Calculated properties

- Sn3Si2Ge2C3 [Cm, #8]: r²SCAN (remark: doubtful) alloy formation enthalpy from the Cm parent compounds Sn3Si4C3 and Sn3Ge4C3 17.43 meV/atom
- Sn3Si3GeC3 [Cm, #8]: HSE06 (remark: doubtful: the cell and its end members may not have kept one structure) alloy formation enthalpy from the Cm parent compounds Sn3Si4C3 and Sn3Ge4C3 29.75 meV/atom